Simulation summary

Calculations on CsRbSiTe₂Se (space group No. 12) with r2SCAN+rVV10 yield a mean Bader basin volume (Cs) of 41.5 Å³, a mean Bader basin volume (Rb) of 30.4 Å³, a mean Bader basin volume (Si) of 13.3 Å³, a mean Bader basin volume (Te) of 56.0 Å³ and a mean Bader basin volume (Se) of 40.9 Å³.